Simulation summary

Within HSE06, BaSrTh2O6 [Pmc21] is found to have a calculated band gap of 5.54 eV.